First-principles data

reaction Rh(C2H4)2(acac)(g) + 47/6 O3(g) → Rh(s) + 9 CO2(g) + 15/2 H2O(g), acac: acetylacetonate; rev-vdW-DF2 (remark: this method missed its lab check, putting depositions too far uphill); reaction energy (electronic): -59.52 eV; free energy of reaction, ΔGr, at 200 °C and a partial pressure of 1 bar for each gas: -64.26 eV; free energy of reaction, ΔGr, at 300 °C and a partial pressure of 1 bar for each gas: -65.31 eV; free energy of reaction, ΔGr, at 400 °C and a partial pressure of 1 bar for each gas: -66.33 eV
iridium (Ir) [Fm-3m], Cl-O pair (both atoms off-center substitutionals on Ir sites), 108-site supercell, 2.23 Å apart, on lattice sites 2.72 Å apart, sharing no host neighbours, Cl beside 4 Ir, O beside 2 Ir; RPBE on rescaled r²SCAN geometries (remark: the same calculation in r2SCAN missed its lab check on indium's pairs in Cu and Ag; may include binding to the vacancies beside the guests; the interaction reaches far, so further shells and periodic images may matter); binding energy (positive for attraction): 0.873 eV
initially clean monoclinic HfO2(-111) with 5.3 S per nm² substituted for O, recoil ejection of HfS from the surface, kick along the outward normal to the group HfS as a whole with ligands that it shared with its neighbours, which has 3 Hf-O, 2 Hf-S and 1 S-Hf bonds to the surface and whose Hf lies 1.44 Å below the highest atom, 1.31 nm² cell at 0 K, one trajectory after a recoil of 19.02 eV; r²SCAN molecular dynamics (remark: may be off, as the trajectory didn't conserve energy well); polar emission angle of HfS2 on clearing the surface: 39 degrees; parallel kinetic energy E∥ of HfS2 on clearing the surface: 0.46 eV; internal kinetic energy E_kin,int of HfS2 on clearing the surface: 0.82 eV; E_kin of the slab at the instant the ejected HfS2 clears the surface: 2.98 eV; maximum slab-atom displacement d_max as the HfS2 clears the surface: 1.20 Å
amorphous Ga-Zn oxide (Ga:Zn = 1:1), O atom (bonded to 2 Ga and 1 Zn; 3.60 Å from the defect) at interstitial H (charge -1; as a hydroxyl; nearest metals Zn at 2.4 Å, Zn at 2.5 Å, Ga at 2.6 Å, Ga at 2.8 Å and Zn at 3.0 Å); r2SCAN meta-GGA (remark: not checked against measurements; a learned potential made the glass; metals trap two of the electrons; includes a lasting rearrangement of the glass; without the cell's charged background, about 0.2 eV higher per unit of positive charge; with the core hole its sign may differ); O 1s binding energy shift without final-state effects, relative to the O average in the defect-free film: -0.23 eV; ΔEB(O 1s, initial state) with respect to the same site in the defect-free cell: -0.41 eV
amorphous phase of In-Ga-Zn-O with 5:1:3 cation stoichiometry, In atom (bonded to 6 O; 2.82 Å from the defect) at interstitial H (charge -1; as a hydroxyl; nearest metals Zn at 2.5 Å, Zn at 2.8 Å, In at 2.8 Å, In at 2.8 Å and Zn at 2.8 Å); r2SCAN meta-GGA (remark: not checked against measurements; a learned potential made the glass; it may ionize in a larger cell; metals trap two of the electrons, and in HSE06 such forms are almost never as stable as charge +1; includes a lasting rearrangement of the glass; without the cell's charged background, about 0.2 eV higher per unit of positive charge; with the core hole its sign may differ); In 1s binding energy shift without final-state effects, relative to the In average in the defect-free film: -0.07 eV; ΔEB(In 1s, initial state) with respect to the same site in the defect-free cell: 0.35 eV
hydroxylated α-cristobalite SiO2(101) (single silanols, 4.9 OH/nm²), band of the Si-O stretch of O bonded to Hf and Si (mixed with the Hf-O stretch of O bonded to Hf and Si; one mode per cell) at the reacting site after the step O-H* + Hf(MeCp)2Me(OMe) → O-Hf(MeCp)Me(OMe)* + MeCpH, 1.6 nm² cell; rev-vdW-DF2 (remark: the product may have lower forms); bond length averaged over the stretching bonds: 1.611 Å
moly disilicide (MoSi2) [I4/mmm], decohesion at a (001) layer of manganese atoms substituting for molybdenum, C11b structure, 2.44 Mn per nm² or 1 per 4 primitive cells of the plane, neutral cell, cut between atomic planes 1.33 Å apart, with Si outermost on both sides; PBEsol on rescaled r²SCAN geometries (remark: not checked against measurements; may be of another magnetic state); change in the work of rigid separation from the pure host value, per manganese atom: -0.38 eV; maximum traction under rigid separation (estimated at the r2SCAN peak-traction opening): 35.0 GPa; relative change in cohesive strength vs. the pure crystal (estimated at the r2SCAN peak-stress separation): -2.4 %
amorphous Ga-Zn oxide (Ga:Zn = 1:2), O atom (bonded to 3 Ga; 3.01 Å from the defect) at an O vacancy (charge 0; the missing O was bonded to 1 Ga and 2 Zn; nearest metals Zn at 1.3 Å, Ga at 1.6 Å, Zn at 1.7 Å, Zn at 3.4 Å and Ga at 3.5 Å); r2SCAN meta-GGA (remark: not checked against measurements; a learned potential made the glass; with the core hole its sign may differ); O 1s binding energy shift without final-state effects, relative to the O average in the defect-free film: 0.07 eV; ΔEB(O 1s, initial state) with respect to the same site in the defect-free cell: -0.08 eV
Ta4N5 [I4/m], La interstitial defect (La_i); PBEsol on r²SCAN geometries (remark: not checked against measurements; it pushes an atom of Ta off its site); E_sol(La) vs. bulk La: 2.52 eV
zirconium disilicide (ZrSi2) [Cmcm], C49 structure, axes c < a < b, in tension along [010], other stresses relaxed; r2SCAN meta-GGA (remark: not checked against measurements); engineering tensile strain at peak stress: 20 %
3C-SiC [F-43m], interstitial Ni, charge +1, 1 unpaired electron, no free-carrier scattering, 1e20 defects/cm³; HSE06 (partly with r²SCAN force constants) + T-matrix and Boltzmann transport (remark: the same calculation in r2SCAN missed its lab check on dopants that give free carriers; the defect's scattering is probably a little low; leaves out scattering by the defect's spin or reorientation; may not be converged in the phonon mesh); lattice thermal conductivity κL at 300 K with the defect modeled as a massless force-constant perturbation: 260 W m⁻¹ K⁻¹
amorphous Al2O3 with 7.2 OH per nm², O atom (bonded to C and Si; accepting an H bond from N, accepting an H bond from O) of intact adsorbed (3-aminopropyl)triethoxysilane, coverage 0.45 per nm²; r²SCAN ΔSCF on r²SCAN+rVV10 geometries (remark: its lab check passed, but had no case like this; one small patch, and a learned potential made the glass; the surface is metastable, as it has a lower form); O 1s BE (vs. E_vac of the adsorbate-free surface, one-point calibration to experiment): 537.66 eV; oxygen 1s core-electron binding energy shift (ΔCEBE) from the same level in the substrate: 1.63 eV; initial-state contribution to the O 1s core-level shift relative to the substrate peak: 1.28 eV; screening component of the substrate-referenced oxygen 1s binding-energy shift: 0.35 eV
amorphous ternary oxide containing indium and zinc in a mole ratio of 1 to 3, O atom (bonded to 1 In and 2 Zn; to 1 In and 3 Zn without the defect; 3.62 Å from the defect) at an O vacancy (charge +2; the missing O was bonded to 4 Zn; nearest metals Zn at 1.5 Å, Zn at 1.9 Å, Zn at 2.8 Å, Zn at 2.9 Å and Zn at 3.0 Å); r2SCAN meta-GGA (remark: such values missed their lab check; a learned potential made the glass; includes a lasting rearrangement of the glass; the sign means little, as η is near 1); electric quadrupole coupling constant C_Q of the O-17 nucleus: -3.59 MHz; quadrupolar asymmetry: 0.92
combined attack of HF and H3O⁺ on a SiH(GeH3)(OH)-GeH3 cluster representing SiGe with Si–Ge bond rupture in aqueous medium, 3 further explicit waters, etchant at 1 mol/L, its parts already together, associative path; LC-ωPBE-D3(BJ)/SMD//B3LYP-D4 (remark: this method missed its lab check); G_rel of the reactant complex (RC) at 25 °C, with the infinitely separated reactants set to zero: 20.0 kJ/mol; Gibbs free energy of the first transition state (Si-F bond formation and 2 H transfers) relative to the separated reactants at 25 °C: 43.0 kJ/mol; Gibbs free energy of the intermediate (adduct) relative to the separated reactants at 25 °C: 21.6 kJ/mol; free energy at 25 °C of the transition state TS2 for Si–Ge cleavage with 2-fold H transfer relative to the reactants at infinite separation: 110.3 kJ/mol; relative free energy of the product complex (PC) at 25 °C, with the sum of the isolated reactants set to zero: -78.7 kJ/mol
amorphous In-Ga oxide (In:Ga = 3:1), O atom (bonded to 4 In; 3.18 Å from the defect) at an O vacancy holding one H (charge +1; as H on metal; the missing O was bonded to 3 In; nearest metals In at 2.2 Å, In at 2.5 Å, In at 2.6 Å, In at 2.8 Å and Ga at 3.0 Å); HSE06 on r²SCAN geometries (remark: such values missed their lab check; a learned potential made the glass); electric quadrupole coupling constant C_Q of the O-17 nucleus: 4.07 MHz
ordered Hf0.5Zr0.5O2 [Pc], La-for-Hf substitution next to a Ta-for-Hf substitution (La_Hf–Ta_Hf), polar orthorhombic phase, Hf and Zr in alternate (001) planes, charge -1, spin 1/2, about C1 symmetry, nucleus: Ta with 7 O at 1.97 to 2.32 Å, part of the defect and with the most spin; DD-PBE0 on HSE06 geometries (remark: transition-metal guests' couplings missed their lab check; much of the isotropic part may be the PAW potential's error; the PAW potential made test molecules' isotropic parts too large; the orbital term is left out, and may be large; the isotropic part lacks core polarization); isotropic part a_iso of the ¹⁸¹Ta hyperfine tensor: -497 MHz
reaction Ni(CH2CHCH2)Cp(g) + 3/2 CH3OH(g) → Ni(s) + 8/3 CH3CHCH2(g) + 3/2 CO(g); RPBE//rev-vdW-DF2 (remark: this method missed its lab check, putting depositions too far uphill); reaction energy (electronic): -0.39 eV; free energy of reaction, ΔGr, at 200 °C and a partial pressure of 1 bar for each gas: -1.95 eV; free energy of reaction, ΔGr, at 300 °C and a partial pressure of 1 bar for each gas: -2.25 eV; free energy of reaction, ΔGr, at 400 °C and a partial pressure of 1 bar for each gas: -2.55 eV
InGaZnO4 (amorphous, surface OH: 6.9 nm⁻²), band of the O-H stretch of weakly hydrogen-bonded OH bonded to two Zn (one mode per cell) at the reacting site before the step O-H* + O-SiH3* → (O)2SiH2* + H2 (earlier: SiH3(NiPr2) binds at O-H and loses NiPr2 as HNiPr2), 1.2 nm² cell; DFT (PBEsol) (remark: not checked against measurements; one small patch, and a learned potential made the glass); integrated IR absorption intensity per cell, polarised along the surface normal: 17 km/mol
tetragonal strontium titanium trioxide, Au-for-Ti substitution (Au_Ti), net spin 1 μB at charge 0 and 0 μB at charge -1; r2SCAN meta-GGA (remark: one charge is never the lowest (negative U); depends on the cell's size; may include a distortion of the host itself; such values missed their lab check); lattice relaxation energy in charge state 0, starting from the relaxed structure of charge state -1: 1.03 eV; Huang–Rhys factor S for relaxation in charge state 0 from the geometry of charge state -1: 40; energy of the effective phonon mode at charge 0, 1D configuration coordinate for the 0/-1 transition: 20 meV; lattice relaxation energy in charge state -1, starting from the relaxed structure of charge state 0: 1.05 eV; Huang–Rhys factor S for relaxation in charge state -1 from the geometry of charge state 0: 40; energy of the effective phonon mode at charge -1, 1D configuration coordinate for the 0/-1 transition: 20 meV
vacant O site near the boundary between non-crystalline La2O3 and non-crystalline SiO2, 6.1 Å into the amorphous La2O3 from interface 1, at a site bonded to 4 La; HSE06 hybrid DFT (remark: one site in one model; the glass itself may hold the carrier; includes a wider rearrangement of the stack; not converged with the cell's size; this method missed its lab check); thermodynamic transition level ε(+1/0) relative to the valence band maximum of amorphous La2O3: 3.94 eV; energy from the +1/0 transition level up to the amorphous La2O3 CBM: 0.78 eV; thermodynamic transition level ε(+1/0) relative to the valence band maximum of amorphous SiO2: 6.10 eV; energy from the +1/0 transition level up to the amorphous SiO2 CBM: 1.37 eV
dissociation of adsorbed Si3H8 into adsorbed SiH3SiH2 and SiH3 on the Ni/Si-terminated NiSi(111) surface bearing 1.9 acetylacetonate (acac) per nm², 1.54 nm² cell, acac: acetylacetonate; optB88-vdW//rev-vdW-DF2 (remark: the same calculation in rev-vdW-DF2 missed its lab check on clean surfaces' barriers; the surface itself rearranges; only an estimate, as no saddle converged; the clean surface's cell may differ in width); ΔΔE_TS (covered − clean, each vs. gas phase): 0.24 eV
reaction Ti(N(CH3)2)2Cl2(g) + 3/2 [AlI3]2(g) + 9/2 H2(g) → TiAl(s) + 2 AlCl(g) + HN(CH3)2(g) + CH3NCH2(g) + 9 HI(g); optB88-vdW//rev-vdW-DF2 (remark: this method missed its lab check, putting depositions too far uphill); reaction energy (electronic): 15.17 eV; free energy of reaction, ΔGr, at 200 °C and a partial pressure of 1 bar for each gas: 10.38 eV; free energy of reaction, ΔGr, at 300 °C and a partial pressure of 1 bar for each gas: 9.48 eV; free energy of reaction, ΔGr, at 400 °C and a partial pressure of 1 bar for each gas: 8.60 eV
Cl on O's site in amorphous In-Ga-Zn oxide (In:Ga:Zn = 4:2:3), at an O site originally bonded to Ga at 1.89 Å, Ga at 1.92 Å, In at 2.29 Å, In at 2.30 Å; r2SCAN meta-GGA (remark: a learned potential made the glass; not checked against measurements; one site in one model; may include the glass's own relaxation); Fermi level, counted upwards from the conduction band minimum, at which the ion takes two electrons and parts into a neutral O vacancy and a distant ion (charge +1): 0.63 eV
surface reaction IrF6(ads) → IrF5(ads) + F(ads) on IrAl(110) (Al/Ir termination, Al precoverage 3.9 nm⁻²), 1.02 nm² cell; harmonic transition-state theory on r²SCAN+rVV10//rev-vdW-DF2 (remark: the same calculation in rev-vdW-DF2 missed its lab check on clean surfaces' barriers; only an estimate, as no saddle converged; may be too fast, as any rise to the separated fragments isn't counted); reactive sticking coefficient at 300 °C (log10): 0.0